Computed values

With GGA-PBE, we obtain for GeSi3 [P-4m2] (+1.2% biaxial strain in the (100) plane) a lowest optical phonon at the zone centre (negative if imaginary) of 125.5 cm⁻¹.